Q: What does DFT-HSE06 give for BaTiNiAs2 [I-4m2]?
A: The computed widest DOS gap near the Fermi level E_F is 0.488 eV and the computed HOMO-LUMO gap is 0.488 eV.

Task: estimate the SCAN+rVV10 result for yttrium chromium silver carbide (Y2CrAgC) [P4/mmm, No. 123].
Answer: D(E) averaged from about 0.4 eV below to about 0.4 eV above E_F 0.466 states/eV per atom, spin polarization around the Fermi energy -14.56 % and maximum local spin moment 2.975 μB

Q: What does rev-vdW-DF2 give for neutral V_Pt (site 4 of 5) in intermetallic Pt5Cu3 [P1, No. 1] (24-atom supercell)?
A: The D(E) averaged from about 0.4 eV below to about 0.4 eV above E_F is 0.898 states/eV per atom.

Task: estimate the optB88-vdW result for ordered Ga0.625Al0.375N [Pm, No. 6].
Answer: computed widest DOS gap near the Fermi level E_F 2.583 eV and computed HOMO-LUMO gap 2.583 eV

Q: What does DFT-HSE06 give for the (001) surface of AuCuIn [I4/mmm] (6.8 Å film)?
A: The D(E) averaged from about 0.2 eV below to about 0.2 eV above E_F is 0.388 states/eV per atom.

Task: estimate the DFT-HSE06 result for IrPTe(0 0 1) surface [P21/c, No. 14] (slab thickness = 9.1 Å).
Answer: computed electronic band gap 0.5 eV

Task: estimate the OFR2 result for PdAu6Cu [P4/mmm].
Answer: D(E) averaged from about 0.4 eV below to about 0.4 eV above E_F 0.319 states/eV per atom

Q: What does DFT (LDA) give for ordered Cd0.25Zn0.75S0.5Se0.5(0 1 0) surface [Cm, No. 8] (slab thickness = 9.9 Å)?
A: The electron affinity is 4.0 eV.

Q: What does DFT-HSE06 give for intermetallic Hf5In [P4/mmm, No. 123]?
A: The D(E) averaged from about 0.2 eV below to about 0.2 eV above E_F is 0.728 states/eV per atom.

Task: estimate the r²SCAN+rVV10+SOC result for Ge2SnF8 [C2/m].
Answer: effective mass of electrons 1.24 m0

Task: estimate the DFT-PBEsol result for ordered Mn4OsSi0.5Ge0.5 [C2/m, No. 12] (remark: doubtful: it relaxed to a cell whose proportions differ from the given one's by over 8%).
Answer: E_form 0.0 eV/atom

Q: What does DFT (LDA) give for the (1 0 0) surface of yttrium nickel phosphide (YNiP2) [I-4m2, No. 119] (slab thickness = 3.8 Å) (remark: doubtful: it includes the strain energy of another functional's geometry)?
A: The surface energy per unit area is 1.5 J m⁻².

Q: What does DFT-PBEsol give for a neutral H interstitial in BaIrSbO6 [P312] (27-atom cell, from the pure elements)?
A: The E_form is -0.7 eV.

Q: What does DFT-r2SCAN give for a neutral Ir vacancy in BaIr2Ga9 [P6/mmm] (24-atom cell)?
A: The D(E) averaged from about 0.4 eV below to about 0.4 eV above E_F is 0.304 states/eV per atom.

Task: estimate the DFT-r2SCAN result for In substituting for Pb in PbHg3Te4 [P-43m] (1 in 4) (remark: doubtful).
Answer: ΔE_sub -0.5 eV

Q: What does revM06 give for neutral V_S (next to 3 Hf) in HfPt2S2Se4 [P3m1, No. 156] (36-atom supercell) (remark: doubtful)?
A: The computed widest DOS gap near the Fermi level E_F is 1.314 eV and the computed HOMO-LUMO gap is 1.314 eV.

Task: estimate the HISS result for the (1 0 0) surface of calcium magnesium antimonide (CaMgSb) [I4/mmm, No. 139] (slab thickness = 8.8 Å) (remark: doubtful: it includes the strain energy of another functional's geometry).
Answer: surface energy per unit area 0.8 J m⁻²

Q: What does DFT-HSE06 give for Pt substituting for Ag in Pd5AgP [P4/mmm] (1 in 4)?
A: The ΔE_sub is 0.2 eV.

Task: estimate the DFT-r2SCAN result for CoPdP [P4/nmm].
Answer: E_form -0.6 eV/atom

Task: estimate the HSEsol result for titanium molybdenum selenide (Ti5MoSe8) [P-1, No. 2] (near configuration).
Answer: D(E) averaged from about 0.4 eV below to about 0.4 eV above E_F 0.399 states/eV per atom

Task: estimate the DFT-HSE06 result for SrUO4 [R-3m].
Answer: cell volume per atom 14 A^3/atom

Task: estimate the SevenNet-l3i5 (machine-learned potential) result for neutral Ca_Pd in calcium palladium gallium germanide (CaPdGa2Ge) [I4mm, No. 107] (25-atom cell, μ_i = μ_i(pure element)).
Answer: E_form 2.1 eV

Q: What does WC give for RbKGeF6 [P3m1, No. 156]?
A: The effective mass of electrons is 0.66 m0.

Task: estimate the DFT-r2SCAN result for Sb_Nb (site 1 of 2) in Nb3CN2 [R32, No. 155] (1 in every 24 substituted).
Answer: D(E) averaged from about 0.4 eV below to about 0.4 eV above E_F 0.355 states/eV per atom